Simulation summary

compound  case  theory  remark  result
H/Si(111) surface, H-covered everywhere but the reaction site  reaction Si2H6(g) → SiH3* + SiH3* (dissociative adsorption) at two neighbouring top atoms (bare Si and bare Si), lateral cell area of 1.15 nm²  r²SCAN+rVV10  -  Si-Si distance at the transition state (a bond that the reaction forms, shorter of two) 2.48 Å; Si-Si distance at the transition state (a bond that the reaction forms, longer of two) 3.69 Å; transition-state interatomic distance of the Si–Si bond broken in the reaction 2.47 Å; lower bound on the size of the imaginary frequency along the reaction coordinate at the TS 154 1/cm
otherwise H-terminated 4H-SiC(0001̄) with bilayer steps  reaction SiCl4(g) → SiCl3* + Cl* (dissociative adsorption) at two neighbouring atoms of a step's edge (bare Si and bare Si), lateral cell area of 2.62 nm²  r²SCAN+rVV10  its electronic state is in doubt  R(Si-Si) in the transition-state geometry, new bond 3.37 Å; d(Cl–Si) at the TS (bond formed) 3.17 Å; R(Si-Cl) in the transition-state geometry, bond broken 2.05 Å; lower bound on the size of the imaginary frequency along the reaction coordinate at the TS 293 1/cm
H-covered Si(001)-2×1, with one Ge atom just under the site  reaction SiCl2(g) + H* → SiHCl2* (insertion in a surface bond) at a surface Si atom, lateral cell area of 2.36 nm²  r²SCAN+rVV10  -  R(Si-Si) in the transition-state geometry, new bond 2.34 Å; d(Si–H) at the TS (bond formed) 1.66 Å; R(Si-H) in the transition-state geometry, bond broken 1.84 Å; lower bound on the size of the imaginary frequency along the reaction coordinate at the TS 352 1/cm
clean Si(001)-2×1 with one P atom at the nearest top-layer site of the same type, not bonded to the site  reaction Si2H6(g) → Si2H5* + H* (dissociative adsorption) at the two atoms of one dimer (bare Si and bare Si), lateral cell area of 2.36 nm²  r²SCAN+rVV10  -  R(Si-Si) in the transition-state geometry, new bond 2.95 Å; d(H–Si) at the TS (bond formed) 1.62 Å; R(Si-H) in the transition-state geometry, bond broken 1.69 Å; lower bound on the size of the imaginary frequency along the reaction coordinate at the TS 142 1/cm